{"formula": "Ba8Mo8O23", "sg": "I4/mmm", "case": "double counting: following, bands: pbesol, kelvin: 600", "xc": "PBEsol+DMFT at 600 K, paramagnetic", "paramagnetic DMFT band gap [eV]": 0.0, "mass renormalisation factor within DMFT": 2.40, "γ per formula unit (DMFT) [mJ/(mol K²)]": 138.1, "max. long-lived local moment mz (DMFT, PM phase) [μ_B]": 1.59, "maximum root-mean-square z component of the instantaneous local moment in DMFT [μ_B]": 2.27}
{"formula": "KBe4P3(211) surface", "sg": "P-43m, No. 215", "xc": "r2SCAN meta-GGA", "γ_surf [J/m^2]": 0.43}
{"formula": "CsRbSc6In6(NO2)2F40", "sg": "P-1, No. 2", "case": "start: r²SCAN", "xc": "GW (G0W0 from r2SCAN)", "computed bandgap [eV]": 8.73}
{"formula": "Fe2Al5Ge3", "sg": "Amm2", "xc": "r2SCAN meta-GGA", "net magnetic moment μ [μ_B/atom]": 0.01}